NpUB₄ [P6/mmm]
functional: r2SCAN
energy of formation: -0.56 eV/atom

V₄Ti₂H₁₃ [Amm2]
functional: PBEsol
computed band gap: 0.00 eV